formula, symmetry, system, theory, remark, result
zinc-blende GaAs, -, "B at an interstitial site (B_i), 1E20 defects/cc, defect charge -1, free-carrier scattering off", HSE06 (partly with r²SCAN force constants) + T-matrix and Boltzmann transport, "the same calculation in r2SCAN missed its lab check on dopants that give free carriers; the defect's scattering is probably a little low; from a small supercell, whose images affect the defect strongly", reduction of the lattice thermal conductivity at 300 K 64 %; added thermal resistivity at 300 K 39 m K/kW
4H-SiC, "P63mc, hexagonal", "Ta at an interstitial site (Ta_i), polytype 4H, defect charge +3, defect conc. 1E20/cm3, excl. free-carrier scattering, directional avg.", PBEsol (partly with r²SCAN force constants) + T-matrix and Boltzmann transport, "the same calculation in r2SCAN missed its lab check on dopants that give free carriers; the defect's scattering is probably a little low; from a small supercell, whose images affect the defect strongly", reduction of the lattice thermal conductivity at 300 K 78 %; added thermal resistivity at 300 K 8.4 m K/kW
Si-I, -, "substitutional Sr impurity (SrSi), defect charge +1, spin moment 1 μB, off-site Sr configuration, n_def = 1×10²⁰ cm⁻³, scattering by free carriers excluded", PBEsol (partly with r²SCAN force constants) + T-matrix and Boltzmann transport, "the same calculation in r2SCAN missed its lab check on dopants that give free carriers; leaves out scattering by the defect's spin or reorientation; rough, as its spin state depends on the k-points; rough, as an atom is too loosely held to be harmonic; rough, as it relaxed to another structure than r2SCAN's; that move may be an artifact of one k-point; sensitive to a small gap between the defect's levels", reduction of the lattice thermal conductivity at 300 K 79 %; added thermal resistivity at 300 K 29 m K/kW
rutile SnO2, "P42/mnm, tetragonal", "Cr incorporated on the Sn sublattice (CrSn), 1×10^20 uncharged defects per cm³, each with 2 unpaired electrons, mean over directions", PBEsol (partly with r²SCAN force constants) + T-matrix and Boltzmann transport, the same calculation in r2SCAN missed its lab check; leaves out scattering by the defect's spin or reorientation; sensitive to a small gap between the defect's levels, reduction of the lattice thermal conductivity at 300 K 17 %; added thermal resistivity at 300 K 5.2 m K/kW
w-AlN, -, "Ni incorporated on the Al sublattice (NiAl), charge state -2, 1 unpaired electron, free-carrier scattering neglected, defect concentration 1×10²⁰ cm⁻³, directionally averaged", HSE06 (partly with r²SCAN force constants) + T-matrix and Boltzmann transport, "the same calculation in r2SCAN missed its lab check on dopants that give free carriers; the defect's scattering is probably a little low; leaves out scattering by the defect's spin or reorientation; rough, as an atom is too loosely held to be harmonic", reduction of the lattice thermal conductivity at 300 K 61 %; added thermal resistivity at 300 K 4.7 m K/kW
wurtzite ZnO, "P63mc, hexagonal", "N incorporated on the O sublattice (NO), orientation-averaged, defect charge +1, spin moment 2 μB, concentration 1·10²⁰ cm⁻³, neglecting scattering by free electrons and holes", r²SCAN + T-matrix and Boltzmann transport, this method missed its lab check on dopants that give free carriers; the defect's scattering is probably a little low; leaves out scattering by the defect's spin or reorientation; sensitive to a small gap between the defect's levels, reduction of the lattice thermal conductivity at 300 K 29 %; added thermal resistivity at 300 K 8.4 m K/kW
ZnInGaO4, R3m, "Fe on In's site, ordered model, charge +1, 4 unpaired electrons, no free-carrier scattering, 1e20 defects/cm³, averaged over directions", HSE06 (partly with r²SCAN force constants) + T-matrix and Boltzmann transport, "the same calculation in r2SCAN missed its lab check on dopants that give free carriers; the defect's scattering is probably a little low; leaves out scattering by the defect's spin or reorientation; the change in the bonds probably reaches beyond the atoms calculated; the real, disordered material conducts heat much less well; probably a little high, from the phonon mesh", reduction of the lattice thermal conductivity at 300 K 15 %; added thermal resistivity at 300 K 7.0 m K/kW
zinc-blende ZnSe, -, "Si incorporated on the Zn sublattice (SiZn), 1E20 defects/cc, defect charge +2, free-carrier scattering off", r²SCAN + T-matrix and Boltzmann transport, this method missed its lab check on dopants that give free carriers; the defect's scattering is probably a little low, reduction of the lattice thermal conductivity at 300 K 25 %; added thermal resistivity at 300 K 19 m K/kW
cubic BP, -, "N at an interstitial site (N_i), 1E20 defects/cc, defect charge -1, free-carrier scattering off", HSE06 (partly with r²SCAN force constants) + T-matrix and Boltzmann transport, "the same calculation in r2SCAN missed its lab check on dopants that give free carriers; may not be converged in the phonon mesh; from a small supercell, whose images affect the defect strongly; rough, as an atom is too loosely held to be harmonic", reduction of the lattice thermal conductivity at 300 K 48 %; added thermal resistivity at 300 K 1.7 m K/kW
beta-Ga2O3, C2/m, "Ce on Ga's site, octahedral Ga site, charge +1, no free-carrier scattering, 1e20 defects/cm³, averaged over directions", HSE06 (partly with r²SCAN force constants) + T-matrix and Boltzmann transport, "the same calculation in r2SCAN missed its lab check on dopants that give free carriers; the defect's scattering is probably a little low; probably a little high, from the phonon mesh", reduction of the lattice thermal conductivity at 300 K 27 %; added thermal resistivity at 300 K 22 m K/kW
zinc-blende AlSb, -, "Mn incorporated on the Al sublattice (MnAl), q = -1, S = 5/2, without phonon–carrier scattering, n_def = 1×10²⁰ cm⁻³", r²SCAN + T-matrix and Boltzmann transport, this method missed its lab check on dopants that give free carriers; the defect's scattering is probably a little low; leaves out scattering by the defect's spin or reorientation, reduction of the lattice thermal conductivity at 300 K 49 %; added thermal resistivity at 300 K 16 m K/kW
ZB InAs, -, "H incorporated on the As sublattice (HAs), uncharged, H shifted off its lattice site, akin to an interstitial next to a vacancy, 1E20 defects per cm³", r²SCAN + T-matrix and Boltzmann transport, this method missed its lab check; the host's gap nearly or wholly closes in this functional, reduction of the lattice thermal conductivity at 300 K 59 %; added thermal resistivity at 300 K 61 m K/kW
beta-Si3N4, "P63/m, hexagonal", "Zn incorporated on the Si sublattice (ZnSi), 1×10^20 uncharged defects per cm³, each with 2 unpaired electrons, mean over directions", r²SCAN + T-matrix and Boltzmann transport, this method missed its lab check; leaves out scattering by the defect's spin or reorientation; may not be converged in the phonon mesh; this method makes the pure crystal's conductivity far too high; a defect's relative effect may be much too large; the force constants are rough; sensitive to a small gap between the defect's levels, reduction of the lattice thermal conductivity at 300 K 67 %
c-BN, -, "copper replacing boron, charge state -1, 1 unpaired electron, free-carrier scattering neglected, defect concentration 1 × 10²⁰ cm⁻³", HSE06 (partly with r²SCAN force constants) + T-matrix and Boltzmann transport, "the same calculation in r2SCAN missed its lab check on dopants that give free carriers; the defect's scattering is probably a little low; leaves out scattering by the defect's spin or reorientation; rough, as its electronic state depends on the k-points; the force constants are rough", reduction of the lattice thermal conductivity at 300 K 71 %; added thermal resistivity at 300 K 2.7 m K/kW
zinc-blende GaSb, "F-43m, cubic", "Zn at an interstitial site (Zn_i), neutral, defect concentration 1 × 10²⁰ cm⁻³", PBEsol (partly with r²SCAN force constants) + T-matrix and Boltzmann transport, "the same calculation in r2SCAN missed its lab check; from a small supercell, whose images affect the defect strongly; the host's gap nearly or wholly closes in this functional", reduction of the lattice thermal conductivity at 300 K 50 %; added thermal resistivity at 300 K 34 m K/kW